Rhenium on the titanium site in tetragonal SrTiO3 (spin magnetic moments of 1 and 2 μB in charge states +2 and +1, respectively) was studied in HSE06 hybrid DFT (remark: depends on the cell's size; may include a distortion of the host itself), where its (2+/+) CTL above the VBM equals 2.33 eV and its (2+/+) CTL below the CBM equals 1.02 eV.